First-principles data

## scandium gallium nitride (ScGa2N3) (Cmc21), (110) face, 9.7 Å film
HSE06 results
computed minimum vertical band gap: 3.333 eV